DFT results

Ba₂MgAsP (Cmc2₁, #36) by r2SCAN+rVV10 → ΔE_f -1.2 eV atom⁻¹
Sc₂Te (Pnma, #62) by r2SCAN meta-GGA → magnetic moment 0.0 μB per atom
Li₃CdGeP₃ (Cc, #9), (133̄) surface plane by r2SCAN meta-GGA → surface formation energy 0.6 J/m2
K2RuO2 (I4/mmm) by HSE06+D3 → calculated bandgap 0.8 eV
Cs₄HgGa₁₂Sb₆P₄ (I4̄3m, #217) by HSE06 hybrid DFT → ΔE_f -0.3 eV atom⁻¹
HfNb₃S₈ (P2/m, #10) by r2SCAN, for the best-conducting or the mean polarisation (remark: above a zero of ε1 at 0.87 eV that is too damped to count) → lowest plasmon energy (best-conducting or mean polarization) 21.33 eV
Fe₅IrB₂ (Amm2, #38), (115) surface plane by r2SCAN meta-GGA → surface formation energy 2.7 J/m2
CuAu-ordered GaAlN₂ (P4̄m2, #115), temperature: 300, grain: 20 by r2SCAN meta-GGA → r2SCAN Boltzmann-transport lattice thermal conductivity κ_l along the best-conducting direction at room temperature 158.49 W m⁻¹ K⁻¹, lattice contribution to the thermal conductivity at room temperature (directional average, single isotope per element, r2SCAN + BTE) 154.79 W m⁻¹ K⁻¹, relative weight of four-phonon processes in the scattering of heat-conducting phonons at room temperature (r2SCAN Boltzmann transport) 2.1 %, r2SCAN BTE mean free path Λ_50 at 50% thermal conductivity accumulation at room temperature 326.0 nm, lattice thermal conductivity κ_a at room temperature from r2SCAN BTE calculations 158.49 W m⁻¹ K⁻¹, BTE-calculated b-direction phonon thermal conductivity κ_ph at room temperature in r2SCAN 158.49 W m⁻¹ K⁻¹
NH₄Ga₃F₉ (P6₃mc, #186) by r2SCAN meta-GGA → theoretical density 3.69 g cm⁻³, E_hull (compound itself excluded from the hull) 99 meV per atom, cohesive energy (E_coh) 3.87 eV atom⁻¹, Fermi-level density of states 0.05 per eV per atom
pyrite-type GeN₂ by r2SCAN meta-GGA → shear elastic modulus 250 GPa, elastic modulus 574 GPa
MgPtGe (Pnma) by r2SCAN meta-GGA → magnetic moment 0.0 μB per atom
Ta₄C₃N (Pm3̄m, #221) by r2SCAN meta-GGA → V/N 11 Å³ per atom